- Lu2Ni2Al (space group Immm), (001) surface, no spin: r2SCAN meta-GGA work function 2.5 eV
- CaGa₄ intermetallic (space group I4/mmm), (101) surface plane: r2SCAN meta-GGA work function 3.3 eV
- (311) Heusler Cu₂ZrAl surface (space group Fm3̄m): r2SCAN meta-GGA work function 4.0 eV
- (101̄7) 6R-CaSi₂ surface (space group R3̄m): r2SCAN+rVV10 work function 3.8 eV
- TiTc₂Sb (titanium technetium antimonide) (space group Fm3̄m), (210) surface plane: r2SCAN+rVV10 work function 4.3 eV
- TaZn₃ intermetallic (space group Pm3̄m), (211) surface plane: DFT (PBEsol) work function 4.3 eV
- Pd₁₂GaBi₃ intermetallic (space group P4/mmm), (112) surface plane: r2SCAN meta-GGA work function 4.4 eV
- Fe₅Zn₄ intermetallic (space group I4/mmm), (301) surface plane: r2SCAN meta-GGA work function 4.7 eV
- V₃GaC (vanadium gallium carbide) (space group Cmcm), (011) surface plane: r2SCAN meta-GGA work function 4.2 eV
- TiNi6Ge (space group P4/mmm), (111) surface, no spin: r2SCAN meta-GGA work function 4.4 eV
- Ni₃Pt₂ intermetallic (space group P1̄), (102) surface plane: r2SCAN meta-GGA work function 5.0 eV
- Fe₃Ni₃B₂ (iron nickel boride) (space group P2₁), (101) surface plane: r2SCAN meta-GGA work function 4.6 eV